DFT results

Compound; Space group; Functional; Remark; Maximum zone-center phonon frequency (no LO-TO splitting) [cm⁻¹]
WMo3N4; C2/m; SevenNet-0 (machine-learned potential); without LO-TO splitting; 713
orthorhombic W2Ru5Co; Amm2; MACE-MPA-0 (machine-learned potential); without LO-TO splitting; 214